Crystal	Symmetry	Case	Functional	Remark	Result	experimental value
ScSn	I41/amd	no spin	r2SCAN	-	calculated bandgap 0.00 eV	-
Ni2Ir2S5	R-3m	-	r2SCAN+rVV10	-	mass density 7.58 g/cm^3; E$_{compound}$ − E$_{competing}$ phases 38 meV per atom; cohesion energy 4.96 eV per atom; DOS at the Fermi level 0.51 per eV per atom	-
hexagonal DyMn$_2$Co$_3$	No. 191	-	r2SCAN	4f moments left out	magnetic moment per atom 1.86 Bohr magnetons per atom	-
orthorhombic CaMoO$_3$	No. 62	-	r2SCAN	-	magnitude of the largest tight-binding hopping matrix element of the frontier d bands 0.412 eV; energy spread of the frontier d-orbital levels 0.18 eV; energy width W of the d bands nearest the Fermi level 3.19 eV; dimensionality of the strong-hopping network 3	-
LaMg2AsS5	P-1	-	r2SCAN+rVV10	-	E$_{form}$ -1.48 eV per atom	-
tetragonal Er$_2$MoO$_5$	No. 83	-	HSE06	4f levels left out	calculated direct band gap 1.52 eV	-
rhombohedral Mn$_2$VS$_3$	No. 167	-	r2SCAN+rVV10	-	magnetic moment per atom 0.00 Bohr magnetons per atom	-
LaCu7O12	Im-3	-	HSE06	-	maximum magnetic moment on an individual atom 1.04 Bohr magnetons; saturation magnetization 0.00 T	-
monoclinic Ta$_2$VO$_7$	No. 4	-	r2SCAN+U+rVV10	-	mass density 7.74 g/cm^3; E$_{compound}$ − E$_{competing}$ phases 31 meV per atom	-
monoclinic NbCrP$_3$	No. 11	-	r2SCAN+rVV10	-	magnetic moment per atom 0.00 Bohr magnetons per atom	-
trigonal Ge$_3$WN$_4$	No. 164	-	r2SCAN	-	average volume per atom 12.7 Å³/atom	-
orthorhombic Sn$_4$C	No. 51	-	r2SCAN	-	magnetic moment per atom 0.00 Bohr magnetons per atom	-
orthorhombic SrGe$_2$O$_5$	No. 19	-	r2SCAN+U	-	calculated bandgap 3.28 eV	-
monoclinic YRuO$_4$	No. 14	-	HSE06	-	maximum magnetic moment on an individual atom 1.49 Bohr magnetons; saturation magnetization 0.00 T; energy gain of the FM state over the most stable alternative spin configuration -92 meV per magnetic atom	-
tetragonal Cs$_2$InGaO$_4$	No. 82	-	HSE06	-	calculated bandgap 4.01 eV	-
orthorhombic ordered MgTe$_{0.75}$S$_{0.25}$	No. 25	-	r2SCAN+rVV10	-	bulk elastic modulus 43 GPa	-
Sr2Mg3O5	C2/m	-	PET-MAD, harmonic, on a structure that the potential relaxed and DFT didn't	-	lowest zone-center optical phonon frequency (MLIP, imaginary shown as negative) 76 cm⁻¹; highest zone-centre mode wavenumber from an ML force field neglecting LO/TO splitting 632 cm⁻¹; minimum phonon frequency over cell-doubling q-points with a machine-learned interatomic potential (negative values denote imaginary frequencies) 51 cm⁻¹; wavenumber of the largest imaginary mode from a machine-learned force field (written as negative, 0 if absent) 0 cm⁻¹; maximum phonon frequency (machine-learning potential) 644 cm⁻¹; mean phonon frequency ⟨ω⟩ (MLIP) 328 cm⁻¹	-
ThCr2Si2-type SrCo$_2$P$_2$	-	-	r2SCAN	-	bulk elastic modulus 91 GPa	-
BeB9O13(OH)3	P1	-	r2SCAN	-	bulk elastic modulus 151 GPa	-
tetragonal LiYS$_2$	No. 122	-	r2SCAN	-	E$_{form}$ -1.89 eV per atom	-
tetragonal Y$_2$NbPd$_9$	No. 123	-	r2SCAN	-	bulk elastic modulus 158 GPa	-
hexagonal Zr$_3$Ta$_2$N$_4$	No. 194	(10-10) face	PBEsol	-	surface energy σ 2.60 J/m2	-
monoclinic CuFe$_2$HfC$_2$O$_4$F$_{12}$	No. 15	(001) face	r2SCAN+rVV10	-	surface energy σ 0.48 J/m2	-
orthorhombic RbPO$_3$	No. 19	-	an optimally tuned hybrid (PBE-based, with a spin-orbit correction)	-	calculated band gap indirectness (E$_{dir}$ − E$_g$) from the optimally tuned hybrid 0.00 eV	-
alpha-Fe	-	(100) face	r2SCAN	-	work function φ 3.73 eV	work function 4.67 eV (α, single crystal, (100) face, electropolished, cleaned by argon ion bombardment and annealing)
RbSrBr3	Pnma	(101) surface	r2SCAN	-	surface energy σ 0.22 J/m2	-
tetragonal GeNb$_2$O$_7$	No. 140	-	r2SCAN+rVV10	-	magnetic moment per atom 0.00 Bohr magnetons per atom	-
LiHoCdP2	P3m1, #156	-	r2SCAN	4f moments left out	magnetic moment per atom 0.00 Bohr magnetons per atom	-
monoclinic PrB$_2$O$_4$Cl	No. 4	-	HSE06	4f levels left out	calculated bandgap 6.10 eV	-
Rh5AuC4	P3	-	r2SCAN	-	mass density 9.95 g/cm^3; E$_{compound}$ − E$_{competing}$ phases 76 meV per atom; cohesion energy 6.03 eV per atom; DOS at the Fermi level 0.77 per eV per atom	-
orthorhombic Cs$_2$LaF$_5$	No. 63	-	PBE0	-	magnetic moment per atom 0.00 Bohr magnetons per atom	-
TbSn3Bi5	P3m1, #156	-	r2SCAN+rVV10	-	mass density 8.39 g/cm^3; E$_{compound}$ − E$_{competing}$ phases 23 meV per atom; DOS at the Fermi level 0.10 per eV per atom	-